Calculated properties

We ran PET-OMat-S (machine-learned potential) on ordered HgMnSe0.5Te1.5 [No. 156] (remark: without LO-TO splitting) and found that its highest-frequency Γ mode without LO–TO splitting is 181 cm-1. We ran DFT (r2SCAN) on YScAu2Cd2 [No. 123] (-3% biaxial strain in the (110) plane) and found that its atomic volume is 20 Å³ per atom. We ran HSEsol on UNiSn5 [P4/mmm] and found that its DOS near E_F (about ±0.2 eV) is 0.452 states/eV per atom, its spin polarisation in the vicinity of the Fermi level is 11.01 % and its maximum spin magnetic moment on a single atom is 2.499 μB. When Hf3NbRu3Co [Amm2] is calculated with MACE-MPA-0 (machine-learned potential), the enthalpy of formation is -0.5 eV atom⁻¹. When Ag3AlGa2S6 [No. 159] (+1.6% uniaxial strain along [11-20]) is calculated with DFT (r2SCAN), the computed lowest direct bandgap is 1.621 eV. In the lab, ZrSi2 (orthorhombic, Cmcm) shows a Young's modulus of 270 GPa. We ran DFT (PBEsol) on zirconium disilicide [No. 181] and found that its DOS near E_F (about ±0.2 eV) is 0.436 states/eV per atom, its modulus of rigidity (Hill average) is 102.7 GPa, its E_VRH is 248.4 GPa, its c11 is 285.6 GPa, its c12 is 71.00 GPa and its c13 is 48.97 GPa. When Co6NiTa2V2 [No. 156] (-4.5% biaxial strain in the (0001) plane) is calculated with DFT (r2SCAN), the atomic volume is 12 Å³ per atom. We ran GFN1-xTB (tight binding) on ordered GaSb0.25As0.75 [No. 186] (on the lattice of Ga4SbP3) and found that its modulus of rigidity (Hill average) is 27.03 GPa, its E_VRH is 72.43 GPa, its c11 is 115.0 GPa, its c12 is 60.68 GPa, its c13 is 46.15 GPa and its c33 is 141.6 GPa.